## ordered LiTa0.5Nb0.5O3 in C2
HSEsol results
calculated band gap: 5.32 eV

## fcc palladium(001) slab, d_slab = 9.7 Å
GGA-PBE results
density of states within about 0.2 eV of the Fermi level: 2.147 states/eV per atom

## AuAg3 in R-3m, (11-20) surface, 5.8 Å film
GGA-PBEsol results
mean distance to the nearest neighbour: 2.766 Å
distance between the film's outermost nuclei: 4.160 Å
shortest distance between two atoms: 2.740 Å

## ordered AlAs0.5Sb0.5 in R3m, Sn substituting for Sb (Sn_Sb), substituted fraction x = 1/7
GGA-PBEsol results
lattice constant a: 4.166 Å
lattice constant c: 20.77 Å
mean distance from the doped site to its 4 nearest neighbours: 2.605 Å
change in volume per atom: -0.143 %

## ordered AlP0.2As0.8 in R3m, Cd substituting for Al (Cd_Al) (site 1 of 5), substituted fraction x = 1/15
GGA-PBEsol results
substitution energy: 1.58 eV

## LiSi2N3(110) slab in Cmc21, d_slab = 9.2 Å
GGA-PBE results
electron affinity: 1.91 eV

## ordered Hf0.8Ti0.2S2 in C2/m, 2D sheet, number of layers: 2
PBE+D3(BJ) results
ionization energy: 6.18 eV

## CoP3 in Im-3, Zn substituting for Co, 25% Zn
GGA-PBEsol results
lattice constant a: 7.775 Å
mean distance from the doped site to its 6 nearest neighbours: 2.409 Å
change in volume per atom: 5.430 %

## TiSi2TaC4 in P3m1, Al substituting for Si (Al_Si) (site 1 of 2), doped with 25% aluminum
GGA-PBEsol results
density of states within about 0.4 eV of the Fermi level: 0.289 states/eV per atom

## SrHg(110) slab in Pm-3m, d_slab = 11.4 Å
RPBE results
density of states within about 0.2 eV of the Fermi level: 0.669 states/eV per atom

## Na3Li3ZnGa2 in Cm
PET-OMat-S (machine-learned potential) results
remark: doubtful
formation energy: -0.05 eV/atom

## ordered Mg0.5Cd0.25Zn0.25O in P3m1
GGA-PBE results
remark: doubtful
static dielectric constant: 8.4